DFT results

Q: What does TPSS give for Si2CGe [R3m] (remark: doubtful)?
A: The average DOS within approximately ±0.4 eV of the Fermi level is 0.246 states/eV per atom.

Task: estimate the LDA result for Ag2As2S3Te2Se [Cm].
Answer: average DOS within approximately ±0.4 eV of the Fermi level 0.277 states/eV per atom

Task: estimate the WC result for a neutral N monovacancy in δ′-Ti2N (supercell size: 30 atoms).
Answer: average DOS within approximately ±0.4 eV of the Fermi level 0.578 states/eV per atom

Q: What does r2SCAN give for B on the Si site (site 1 of 3) in Si3C [Imm2] (with 1.85% boron)?
A: The average DOS within approximately ±0.4 eV of the Fermi level is 0.093 states/eV per atom.

Q: What does r2SCAN give for neutral H at an interstitial site in LaSb2As3 [P-6m2] (supercell size: 24 atoms)?
A: The average DOS within approximately ±0.4 eV of the Fermi level is 0.313 states/eV per atom.

Task: estimate the PBEsol result for Pt substituting for Au in AuAg3 [P-6m2] (25% Pt) (remark: doubtful).
Answer: average DOS within approximately ±0.4 eV of the Fermi level 0.309 states/eV per atom

Task: estimate the LDA result for Ge on the Al site (next to 6 Al and 4 Pt) in Al6CuPt2 [P-3m1] (with 16.7% germanium).
Answer: average DOS within approximately ±0.4 eV of the Fermi level 0.324 states/eV per atom

Q: What does PBE give for K4SbP2 [Cmcm]?
A: The average DOS within approximately ±0.4 eV of the Fermi level is 0.247 states/eV per atom and the energy relative to the composition-weighted average of K4Sb3 and K4P3 in their Cmcm forms is 47.45 meV/atom.

Task: estimate the PBE+D3(BJ) result for TiZrHfSe6 [P3m1].
Answer: average DOS within approximately ±0.4 eV of the Fermi level 0.221 states/eV per atom

Q: What does revPBE give for ordered Ga0.5Al0.5 [Aem2]?
A: The average DOS within approximately ±0.4 eV of the Fermi level is 0.210 states/eV per atom.

Task: estimate the LDA result for CoThSi3 [I4mm].
Answer: average DOS within approximately ±0.4 eV of the Fermi level 0.377 states/eV per atom

Q: What does r²SCAN+rVV10 give for a neutral As monovacancy (site 1 of 2) in Sn4As3 [R-3m] (supercell size: 28 atoms)?
A: The average DOS within approximately ±0.4 eV of the Fermi level is 0.316 states/eV per atom.